Formula; Space group; Theory; Calculated band gap [eV]
SnCdPb2Se4; No. 10; rev-vdW-DF2; 0.00
InScO3; No. 194; LDA; 2.03
Hg2Mg3Se5; No. 119; HLE17; 1.29
Ru3HfB; No. 221; HSE06; 0.00